We ran hybrid DFT (HSE06) on Sn2Te3 (space group R-3m, rhombohedral) and found that its density of states within about 0.2 eV of the Fermi level is 0.393 states/eV per atom.